First-principles data

HfTiN (Cmmm, No. 65), under uniaxial strain of +2.4% in the [001] direction by GGA-PBEsol => longest distance from Ti to its first shell of neighbours 2.109 Å, mean transverse strain -0.509 %
ordered Zr0.75Ti0.25S2 (Amm2, No. 38), at p = 1.5 GPa by GGA-PBE => longest distance from Ti to its first shell of neighbours 2.839 Å, change in volume -1.618 %
Ti3Co2NiSi3 (Amm2, No. 38), biaxially strained by +0.75% in the (001) plane by GGA-PBE => longest distance from Ti to its first shell of neighbours 3.144 Å, strain normal to the (001) plane -0.564 %
HfTi2VSi4 (Pmm2), at 8 GPa by r²SCAN => longest distance from Ti to its first shell of neighbours 3.160 Å, change in volume -5.383 %
HfW2TiSi4 (Pm), -0.5% biaxial strain in the (001) plane by GGA-PBEsol => longest distance from Ti to its first shell of neighbours 2.702 Å, strain normal to the (001) plane 0.482 %
TiSi2O6 (C222, No. 21) by GGA-PBE => longest distance from Ti to its first shell of neighbours 1.815 Å
TiO2(B) (C2/m), +0.75% biaxial strain in the (100) plane by GGA-PBEsol => longest distance from Ti to its first shell of neighbours 2.132 Å, strain normal to the (100) plane -0.762 %
VTi2ZrN4 (P2/m, No. 10), biaxially strained by +2% in the (010) plane by GGA-PBEsol => longest distance from Ti to its first shell of neighbours 2.175 Å, strain normal to the (010) plane -1.242 %
TiV2NbO8 (Cmmm, No. 65), biaxially strained by +1.2% in the (100) plane by r²SCAN => longest distance from Ti to its first shell of neighbours 1.973 Å, strain normal to the (100) plane -0.391 %
HfZr2TiSi4 (Pm, No. 6), biaxially strained by +2% in the (001) plane by GGA-PBE => longest distance from Ti to its first shell of neighbours 2.863 Å, strain normal to the (001) plane -1.597 %
Ti2Pt2GeSi (Pmn21), +1% uniaxial strain along [010] by r²SCAN => longest distance from Ti to its first shell of neighbours 3.447 Å, mean transverse strain -0.287 %
Ba3ZrTi2O9 (Amm2, No. 38) by r²SCAN => longest distance from Ti to its first shell of neighbours 2.096 Å
Zr2TiGeO8 (Cm, No. 8), biaxially strained by +2% in the (100) plane by r²SCAN => longest distance from Ti to its first shell of neighbours 2.433 Å, strain normal to the (100) plane -1.839 %
Sr3SnTi2O9 (Cmmm), +1.6% biaxial strain in the (001) plane by GGA-PBEsol => longest distance from Ti to its first shell of neighbours 1.994 Å, strain normal to the (001) plane -0.904 %
BaTiO3 (Amm2, No. 38), under uniaxial strain of +4.5% in the [100] direction by GGA-PBE => longest distance from Ti to its first shell of neighbours 2.175 Å, mean transverse strain -1.715 %
TiGaSb (Fdd2), +1.6% biaxial strain in the (010) plane by GGA-PBEsol => longest distance from Ti to its first shell of neighbours 3.481 Å, strain normal to the (010) plane -0.700 %
Pb3Ti2SnO9 (Pm), +1% biaxial strain in the (001) plane by GGA-PBEsol => longest distance from Ti to its first shell of neighbours 2.255 Å, strain normal to the (001) plane -0.732 %
TiMo2NiGe8 (Pm, No. 6), biaxially strained by -2% in the (010) plane by GGA-PBE => longest distance from Ti to its first shell of neighbours 2.724 Å, strain normal to the (010) plane 1.515 %
HfTi2SiO8 (Pmmm, No. 47), at p = 5 GPa by r²SCAN => longest distance from Ti to its first shell of neighbours 2.058 Å, change in volume -1.956 %
TiMoH (Cm, No. 8), under uniaxial strain of -2% in the [001] direction by GGA-PBEsol => longest distance from Ti to its first shell of neighbours 1.875 Å, mean transverse strain 0.873 %
Ti3CoPd2Ge3 (Amm2, No. 38), under uniaxial strain of +2% in the [001] direction by GGA-PBE => longest distance from Ti to its first shell of neighbours 3.032 Å, mean transverse strain -0.701 %
Ti3Te4 (C2/m, No. 12), biaxially strained by +1% in the (001) plane by GGA-PBE => longest distance from Ti to its first shell of neighbours 3.434 Å, strain normal to the (001) plane -0.538 %
Ti4Nb4C5 (Cm), +3.6% biaxial strain in the (001) plane by GGA-PBEsol => longest distance from Ti to its first shell of neighbours 2.217 Å, strain normal to the (001) plane -2.643 %
Ti2VC3 (Immm, No. 71), biaxially strained by +0.5% in the (100) plane by GGA-PBEsol => longest distance from Ti to its first shell of neighbours 2.140 Å, strain normal to the (100) plane -0.262 %
ordered Zr0.5Ti0.5H (Pmmm, No. 47), biaxially strained by +2% in the (010) plane by GGA-PBE => longest distance from Ti to its first shell of neighbours 1.913 Å, strain normal to the (010) plane -1.566 %
TiSiO4 (Cmmm), -1.5% uniaxial strain along [100] by GGA-PBE => longest distance from Ti to its first shell of neighbours 2.013 Å, mean transverse strain 0.265 %
ordered Hf0.125Ti0.875Si (Fmmm, No. 69), biaxially strained by +2% in the (100) plane by r²SCAN => longest distance from Ti to its first shell of neighbours 2.947 Å, strain normal to the (100) plane -1.860 %
Ti4MoAl3 (Cm), -2% biaxial strain in the (100) plane by r²SCAN => longest distance from Ti to its first shell of neighbours 3.052 Å, strain normal to the (100) plane 2.095 %
TiRuSi (Pnma, No. 62) by GGA-PBE => longest distance from Ti to its first shell of neighbours 3.499 Å
Ti3Nb2Cr3N8 (Pm, No. 6), biaxially strained by +2.4% in the (010) plane by GGA-PBEsol => longest distance from Ti to its first shell of neighbours 2.233 Å, strain normal to the (010) plane -1.611 %
TiSnS4 (Imma), -0.5% uniaxial strain along [010] by GGA-PBE => longest distance from Ti to its first shell of neighbours 2.497 Å, mean transverse strain 0.127 %
Ti4MoN5 (C2/m, No. 12), biaxially strained by -2% in the (001) plane by GGA-PBEsol => longest distance from Ti to its first shell of neighbours 2.181 Å, strain normal to the (001) plane 1.465 %